Computed values

According to LDA, the CsAsH(010) surface (C2/m) (8.5 Å slab) has a work function φ of 2.9 eV.
According to r2SCAN, Fe10SnSi (C2/m) (remark: doubtful: it includes the strain energy of another functional's geometry) has an enthalpy of formation of 0.0 eV per atom.
At the LDA level, the Al-In-Cu compound AlInCu (Ima2) (remark: doubtful: it includes the strain energy of another functional's geometry) shows a ΔH_mix relative to Al2Cu (I4/mcm) and In2Cu (I4/mcm) of 61.53 meV/atom.
According to rSCAN, As at the P position (site 4 of 6) in indium gallium aluminum phosphide (In4GaAlP6) (P3m1) (1 out of 18) (remark: doubtful) has a calculated maximum gap around the Fermi energy of 1.079 eV.
According to HSE06+D3, a two-dimensional crystal of hafnium zirconium titanium sulfide (HfZrTi2S8) (C2/m) (1-layer-thick film) has an E_vac − E_CBM of 5.4 eV.
According to LDA, a thin (11-20)-oriented layer of yttrium iridium oxide (YIr2O6) (ca. 10 Å thick, in the ordered crystal's own setting) (remark: not the ground state) has a calculated band-gap energy of 0.0 eV.
At the PBEsol level, the Mn-Fe-Pt-Ni compound MnFe2Pt2Ni5 (C2/m) shows an average DOS within approximately ±0.4 eV of the Fermi level of 0.987 states/eV per atom, a spin polarisation near the Fermi level of -27.67 % and a largest atomic spin magnetic moment of 3.221 μ_B.
According to HSE06, Bi substituting for Ge (site 7 of 7) in SnSi6Ge7 (Cm) (1 in 21) has a calculated maximum gap around the Fermi energy of 0.727 eV and a calculated highest occupied to lowest unoccupied eigenvalue gap of 0.000 eV.
At the PBEsol level, a thin (110)-oriented layer of Rh-Zn compound RhZn (ca. 10 Å thick, outermost rhodium exchanged for gold) shows a work function φ of 5.0 eV.
At the SCAN+rVV10 level, strontium magnesium germanide (SrMg4Ge3) (P4/mmm) shows an average DOS within approximately ±0.4 eV of the Fermi level of 0.150 states/eV per atom.
According to r2SCAN, a (11-20) film of La2Zr3Zn2 (about 8 Å thick (on the ordered crystal's own axes), with Lu for the outermost La) has an average DOS within approximately ±0.2 eV of the Fermi level of 1.081 states/eV per atom.
According to r2SCAN, W at the Zr position (site 1 of 2) in zirconium titanium nitride (Zr3Ti2N5) (C2/m) (1 out of 15) has an energy of substitution of 3.8 eV.